Computed values

Task: estimate the HISS result for Hf-site Sr (Sr_Hf) in ferroelectric orthorhombic HfO2 (N↑ − N↓ equivalent to 0 μB at q = 0 and 1 μB at q = -1) (remark: one charge is never the lowest (negative U)).
Answer: configuration-coordinate difference ΔQ between the q = 0 and q = -1 equilibrium geometries 6.97 amu^½ Å and peak atomic displacement for the 0/-1 charge-state pair 0.53 Å

Q: What does r2SCAN give for Ga-site Zn (Zn_Ga) in beta-Ga2O3 (Ga sublattice position coordinated by 4 O atoms, mean separation 1.84 Å, total spin magnetization 1 μB (charge state 0), 0 μB (charge state -1), metastable state of the -1 defect)?
A: The configuration-coordinate difference ΔQ between the q = 0 and q = -1 equilibrium geometries is 1.03 amu^½ Å and the peak atomic displacement for the 0/-1 charge-state pair is 0.05 Å.

Q: What does DD-r2SCAN give for In-site Ga neighboring an In monovacancy (Ga_In–V_In) in bixbyite In2O3 (In sites: CN = 6 to O, d_avg = 2.19 Å, and CN = 6 to O, d_avg = 2.19 Å, M = 2 μB (q = +1), 1 μB (q = 0)) (remark: the same atoms are lower as another defect)?
A: The configuration-coordinate difference ΔQ between the q = +1 and q = 0 equilibrium geometries is 3.03 amu^½ Å and the peak atomic displacement for the +1/0 charge-state pair is 0.17 Å.

Task: estimate the r2SCAN result for Ti-site Tc (Tc_Ti) in rutile TiO2 (N↑ − N↓ equivalent to 2 μB at q = +1 and 3 μB at q = 0) (remark: depends on the cell's size).
Answer: configuration-coordinate difference ΔQ between the q = +1 and q = 0 equilibrium geometries 2.08 amu^½ Å and peak atomic displacement for the +1/0 charge-state pair 0.09 Å

Q: What does HSE06 give for Zr-site vanadium in m-ZrO2 (N↑ − N↓ equivalent to 1 μB at q = 0 and 2 μB at q = -1)?
A: The configuration-coordinate difference ΔQ between the q = 0 and q = -1 equilibrium geometries is 3.01 amu^½ Å and the peak atomic displacement for the 0/-1 charge-state pair is 0.23 Å.

Q: What does HISS give for Y-site vanadium in cubic Y2O3 (Y site type: 6 × O at mean 2.28 Å, spin polarization 2 μB at q = 0 and 3 μB at q = -1)?
A: The configuration-coordinate difference ΔQ between the q = 0 and q = -1 equilibrium geometries is 1.86 amu^½ Å and the peak atomic displacement for the 0/-1 charge-state pair is 0.17 Å.

Q: What does r2SCAN give for O-site P (P_O) in O1 Zn1 (N↑ − N↓ equivalent to 0 μB at q = +7 and 1 μB at q = +6) (remark: it has rearranged away from the named sites; the same atoms are lower as another defect; an unsure charge correction; one charge would lose its carrier to a band)?
A: The configuration-coordinate difference ΔQ between the q = +7 and q = +6 equilibrium geometries is 9.27 amu^½ Å and the peak atomic displacement for the +7/+6 charge-state pair is 0.75 Å.

Q: What does DD-r2SCAN give for N-site As neighboring a N self-interstitial (As_N–N_i) in Ga1 N1 (total magnetization (μB): 0 for q = +1, 1 for q = 0, metastable minimum for q = +1) (remark: the pair isn't bound at some charges)?
A: The configuration-coordinate difference ΔQ between the q = +1 and q = 0 equilibrium geometries is 1.19 amu^½ Å and the peak atomic displacement for the +1/0 charge-state pair is 0.06 Å.

Q: What does DD-r2SCAN give for Ge-site Sc (Sc_Ge) in rutile GeO2 [P42/mnm] (N↑ − N↓ equivalent to 1 μB at q = 0 and 0 μB at q = -1)?
A: The configuration-coordinate difference ΔQ between the q = 0 and q = -1 equilibrium geometries is 2.27 amu^½ Å and the peak atomic displacement for the 0/-1 charge-state pair is 0.16 Å.

Task: estimate the r2SCAN result for Ga-site Os (Os_Ga) in Ga1 P1 (N↑ − N↓ equivalent to 0 μB at q = +1 and 1 μB at q = 0).
Answer: configuration-coordinate difference ΔQ between the q = +1 and q = 0 equilibrium geometries 1.98 amu^½ Å and peak atomic displacement for the +1/0 charge-state pair 0.12 Å

Task: estimate the HSE06 result for an O vacancy near the interface of Al2O3 on In-terminated InP(001) (3.5 Å into the amorphous Al2O3 from interface 1, the upper cation-terminated (001) face of InP against Al2O3, at a site bonded to 3 Al) (remark: one site in one model; one charge is only metastable; includes a wider rearrangement of the stack; a lower structure may be missing; this method missed its lab check; includes rebonding).
Answer: configuration-coordinate difference ΔQ between the +2 and +1 charge states 16.9 amu^½ Å

Task: estimate the r2SCAN result for an Al monovacancy (V_Al) in θ-Al2O3 (Al site type: 4 × O at mean 1.77 Å, spin polarization 3 μB at q = 0 and 2 μB at q = -1) (remark: the spin is unsure).
Answer: configuration-coordinate difference ΔQ between the q = 0 and q = -1 equilibrium geometries 1.42 amu^½ Å and peak atomic displacement for the 0/-1 charge-state pair 0.14 Å